Computed values

the reaction NH2N* → NH2* + N* on Mo(111)
functional: optB88-vdW//rev-vdW-DF2
remark: the same calculation in rev-vdW-DF2 missed its lab check
forward barrier E_a,fwd, referenced to the adsorbed reactant: 0.25 eV

CCH2CH2CH(O)CHC(ads) → CCH2CHCH(O)CHC(ads) + H(ads) on the Ru(0001) surface
functional: r2SCAN+rVV10//rev-vdW-DF2
remark: the same calculation in rev-vdW-DF2 missed its lab check
forward barrier E_a,fwd, referenced to the adsorbed reactant: 1.17 eV

splitting of CHCCCH2CHC* into co-products CCHCH2CC* and CH* on the (111) face of iridium
functional: r2SCAN+rVV10//rev-vdW-DF2
remark: the same calculation in rev-vdW-DF2 missed its lab check
forward barrier E_a,fwd, referenced to the adsorbed reactant: 1.27 eV

the reaction Ta((CH3)3CN)(N(CH3)2)3* → Ta(N(CH3)2)3* + (CH3)3CN* on Al-terminated Al3Ta(110)
functional: r2SCAN+rVV10//rev-vdW-DF2
remark: the same calculation in rev-vdW-DF2 missed its lab check
forward barrier E_a,fwd, referenced to the adsorbed reactant: 1.65 eV
apparent activation energy relative to the gas-phase reactant: -1.15 eV

CH3CH(CH3)OH(ads) → CH3C(CH3)OH(ads) + H(ads) on the Rh(111) surface
functional: rev-vdW-DF2
remark: this method missed its lab check
forward barrier E_a,fwd, referenced to the adsorbed reactant: 0.79 eV
apparent activation energy relative to the gas-phase reactant: -0.04 eV

the reaction CF2C(O)CHC(CF3)O* → CF3CCHC(CF2)O* + O* on Al-terminated θ-CuAl2(001)
functional: rev-vdW-DF2
remark: this method missed its lab check; further bonds break past the saddle
forward barrier E_a,fwd, referenced to the adsorbed reactant: 0.27 eV

CCCCC(a) → CCC(a) + C2(a) on the Si-terminated (111) surface of TiSi2 with the C54 structure
functional: rev-vdW-DF2
remark: this method missed its lab check; the surface itself rearranges; a much lower path may exist
forward barrier E_a,fwd, referenced to the adsorbed reactant: 1.38 eV

Me-amd transfer from adsorbed Al(N(CH3)2)2(Me-amd) to the Al/Ni-terminated NiAl(110) surface (leaving adsorbed Al(N(CH3)2)2), Me-amd: N,N'-dimethylacetamidinate
functional: optB88-vdW//rev-vdW-DF2
remark: the same calculation in rev-vdW-DF2 missed its lab check; the saddle is mainly another motion than the bond's breaking
forward barrier E_a,fwd, referenced to the adsorbed reactant: 0.61 eV
apparent activation energy relative to the gas-phase reactant: -1.83 eV

CH3CH dissociation into CH3 and CH on the Si-terminated (011) surface of PtSi (lattice axes b < a < c)
functional: optB88-vdW//rev-vdW-DF2
remark: the same calculation in rev-vdW-DF2 missed its lab check
forward barrier E_a,fwd, referenced to the adsorbed reactant: 2.34 eV

reaction Al(Me-amd)* → Al* + Me-amd* on Al/Rh-terminated RhAl(110), Me-amd: N,N'-dimethylacetamidinate
functional: r2SCAN+rVV10//rev-vdW-DF2
remark: the same calculation in rev-vdW-DF2 missed its lab check; DFT didn't follow the whole path
forward barrier E_a,fwd, referenced to the adsorbed reactant: 1.44 eV

loss of one Cl atom from adsorbed SiCl3N(CH3)2 to the surface, forming SiCl2N(CH3)2* and Cl*, on Si-terminated MoSi2(112) in the tetragonal phase
functional: optB88-vdW//rev-vdW-DF2
remark: the same calculation in rev-vdW-DF2 missed its lab check; the saddle is mainly another motion than the bond's breaking
forward barrier E_a,fwd, referenced to the adsorbed reactant: 0.71 eV
apparent activation energy relative to the gas-phase reactant: -0.34 eV

CH3* → CH2* + H* on N/Ti-terminated TiN(100)
functional: rev-vdW-DF2
remark: this method missed its lab check; a much lower path may exist
forward barrier E_a,fwd, referenced to the adsorbed reactant: 2.06 eV